Calculated properties

When Ba2GdO4 in I4/mmm is calculated with r²SCAN, the shear modulus is 43 GPa and the Young's modulus is 110 GPa.
We ran r²SCAN on AlNiZr in P-62m and found that its shear modulus is 77 GPa and its Young's modulus is 198 GPa.
When Th2AsON in P3m1 is calculated with r²SCAN, the shear modulus is 74 GPa and the Young's modulus is 188 GPa.
We ran r2SCAN+rVV10 on As4CdGe2Zn in I-4 and found that its shear modulus is 37 GPa and its Young's modulus is 93 GPa.
When BrSb2Se in R-3m is calculated with r2SCAN+rVV10, the shear modulus is 13 GPa and the Young's modulus is 33 GPa.
We ran r2SCAN+D4 on GeS in Cmcm and found that its shear modulus is 19 GPa and its Young's modulus is 46 GPa.
We ran r²SCAN on BiO2Zr2 in I4/mmm and found that its shear modulus is 72 GPa and its Young's modulus is 185 GPa.
When La2Mn2O7Rb in I4/mmm is calculated with r²SCAN, the shear modulus is 79 GPa and the Young's modulus is 202 GPa.
We ran r2SCAN+rVV10 on HgNaSr in I4/mmm and found that its shear modulus is 11 GPa and its Young's modulus is 28 GPa.
When Mg2NiO8Ta2 in C2/c is calculated with r2SCAN+U, the shear modulus is 74 GPa and the Young's modulus is 193 GPa.
We ran r2SCAN+rVV10 on Na2CuAs in Cmcm and found that its shear modulus is 22 GPa and its Young's modulus is 55 GPa.
We ran r²SCAN on HfZr3O8 in P-1 and found that its shear modulus is 95 GPa and its Young's modulus is 244 GPa.
We ran r²SCAN on ordered CdSe0.2S0.8 in I-4 and found that its shear modulus is 17 GPa and its Young's modulus is 46 GPa.
We ran r²SCAN on Zr4InGe7 in Pmm2 and found that its shear modulus is 76 GPa and its Young's modulus is 187 GPa.
When GePdSe in P213 is calculated with r2SCAN+rVV10, the shear modulus is 58 GPa and the Young's modulus is 149 GPa.
We ran r2SCAN+U on FeNiO5P in Pnma and found that its shear modulus is 62 GPa and its Young's modulus is 165 GPa.
We ran r2SCAN+rVV10 on CaGePt3 in P4/nmm and found that its shear modulus is 62 GPa and its Young's modulus is 165 GPa.
We ran r²SCAN on Ga5Rh in I4/mcm and found that its shear modulus is 32 GPa and its Young's modulus is 87 GPa.
We ran r2SCAN+U on Mn3Na4O10Sb2 in P-1 and found that its shear modulus is 55 GPa and its Young's modulus is 140 GPa.
When N8NbTi7 in Fm-3m is calculated with r2SCAN+rVV10, the shear modulus is 200 GPa and the Young's modulus is 492 GPa.
We ran r²SCAN on AlCo3Fe2 in Cmmm and found that its shear modulus is 123 GPa and its Young's modulus is 307 GPa.
When Cu5Sn2Te7 in C2 is calculated with r2SCAN+rVV10, the shear modulus is 21 GPa and the Young's modulus is 57 GPa.
When HfZrCN in R3m is calculated with r²SCAN, the shear modulus is 189 GPa and the Young's modulus is 455 GPa.
When Ni5Se2Sn in I4/mmm is calculated with GGA-PBEsol, the shear modulus is 34 GPa and the Young's modulus is 84 GPa.